Computed values

compound, symmetry, system, theory, remark, result
near-interfacial nitrogen vacancy in the Si3N4/Si(111) system, -, "4.5 Å into the amorphous Si3N4 from interface 1, at a site bonded to 3 Si", HISS, one site in one model; the same calculation in HSE06 missed its lab check, "Hubbard U of the defect level, U_eff, with q = 0 as the middle charge state -1.00 eV"
α-Al2O3, R-3c, "Zn on Al's site next to a vacancy of Al, charge -1, spin 3/2, about C1 symmetry, nucleus: O with 4 Al at 1.86 to 2.07 Å, 4.86 Å from the atom with the most spin", hybrid DFT (HSE06), the ground state is unsure, oxygen-17 hyperfine interaction tensor eigenvalue closest to zero -3.36 MHz; ¹⁷O principal hyperfine coupling constant (middle by magnitude) -3.42 MHz; ¹⁷O A-tensor eigenvalue of largest magnitude -28.0 MHz; core-polarisation term of the isotropic ¹⁷O HFCC 6.70 MHz
pristine Ru(0001), -, "Ti atom (bonded to 4 F, and to Ru of the surface) of intact adsorbed TiF4, coverage 0.99 per nm²", PBEsol ΔSCF on r2SCAN+rVV10 geometries, not checked against measurements; less sure for a transition metal in a compound, XPS chemical shift of Ti 2p3/2 vs. Ti bonded to 4 F in TiF4(g) (adsorbate-free surface work function added) -6.08 eV
RuSi, Pm-3m, "Y migration by the vacancy mechanism, on Si's site, paired with a vacancy of Si", DFT (r2SCAN), not checked against measurements; activation energies built on it missed their lab check, "migration energy for three-dimensional diffusion 2.57 eV; highest transition-state energy among the impurity hops, referenced to the ground-state impurity–vacancy complex 2.57 eV"
the reaction Rh(cyclo[CH2CH2CHCHCH2CHCHCH])(Cp)* → Rh(Cp)* + cyclo[CH2CH2CHCHCH2CHCHCH]* on Rh(211), -, -, harmonic transition-state theory on optB88-vdW//rev-vdW-DF2, "the same calculation in rev-vdW-DF2 missed its lab check on barriers; an adsorbate's ring lies on the surface, and has nearly left its metal", log10 of the forward rate constant in s⁻¹ at 200 °C 11.3; log10 of the forward rate constant in s⁻¹ at 300 °C 11.7; log10 of the forward rate constant in s⁻¹ at 400 °C 11.9; base-10 logarithm of the per-site reverse rate constant in s⁻¹ at 300 °C and unit coverages 4.9
gaseous InMe(NMe2)2, -, name: bis(dimethylamido)(methyl)indium, G0W0@ωB97X-D3(BJ)//ωB97X-D3(BJ), not checked against measurements, "electron binding energy of occupied level 8, numbered downward from the highest with degenerate levels taken together 13.9 eV; electron binding energy of occupied level 9, numbered downward from the highest with degenerate levels taken together 14.7 eV; electron binding energy of occupied level 10, numbered downward from the highest with degenerate levels taken together 15.0 eV; electron binding energy of occupied level 11, numbered downward from the highest with degenerate levels taken together 15.3 eV; electron binding energy of occupied level 12, numbered downward from the highest with degenerate levels taken together 16.0 eV; electron binding energy of occupied level 13, numbered downward from the highest with degenerate levels taken together 19.5 eV"
bare wurtzite ZnO(10-10), -, "Cl atom (in ClMoO2; bonded to Mo, and to Zn of the surface) of reacted MoO2Cl2 (split into ClMoO2 (on O and Zn) and Cl (on Zn)), coverage 0.75 per nm²", HSE06 ΔSCF on r2SCAN+rVV10 geometries, "its lab check passed, but had no case like this; other products may be lower", "Cl 2p3/2 binding energy (referenced to the vacuum level of the adsorbate-free surface, calibrated to one measured line) 203.90 eV"
a-InGaZnO (In:Ga:Zn = 2:3:1), -, "O atom (bonded to 1 In and 2 Ga; 3.21 Å from the defect) at an O vacancy (charge 0; the missing O was bonded to 1 In and 2 Ga; nearest metals In at 1.3 Å, Ga at 1.8 Å, Ga at 2.4 Å, In at 3.3 Å and Zn at 3.5 Å)", LAK on r2SCAN geometries, such values missed their lab check; a learned potential made the glass, electric quadrupole coupling constant C_Q of the O-17 nucleus 4.09 MHz
decomposition of CH3CH2OH* to CH3CH2O* + H* over Mo(110) in the presence of coadsorbed cyclopentadienyl (Cp) at 2.3 nm⁻², -, 1.75 nm² cell, RPBE//rev-vdW-DF2, not checked against measurements, "reaction energy relative to isolated adsorbed species, without coadsorbate interactions -1.39 eV"
reaction Al(CH3CH(CH2)CH3)2(dmap)* → Al(CH3CH(CH2)CH3)2* + dmap* on Al/Cu-terminated θ-CuAl2(101), -, dmap: 1-dimethylamino-2-propoxide, rev-vdW-DF2, this method missed its lab check; the surface itself rearranges; DFT didn't follow the whole path, "activation energy from the adsorbed reactant 1.10 eV; transition-state level on the energy profile, with the gas-phase reactant as zero -0.59 eV"
hafnium silicate (HfSiO4), "I41/amd, tetragonal", "nickel at the hafnium position (NiHf), net spin 3 μB at charge -1 and 2 μB at charge -2", DFT (r2SCAN), "a real capture probably passes through an excited state; from an extrapolated curve; such barriers missed their lab check, and real ones can be far lower", "classical h⁺ capture barrier (CCD curve crossing, q_initial = -2) 0.11 eV"
gaseous MoCl5(OSiMe3), -, name: pentachloro(trimethylsiloxo)molybdenum, binary-encounter-Bethe (BEB) theory on G0W0 levels//ωB97X-D3(BJ), not checked against measurements, total electron ionization cross section at 12 eV 1.03 Å²; total electron ionization cross section at 15 eV 5.39 Å²; total electron ionization cross section at 20 eV 14.4 Å²; total electron ionization cross section at 30 eV 26.3 Å²; total electron ionization cross section at 50 eV 35.4 Å²; total electron ionization cross section at 70 eV 36.9 Å²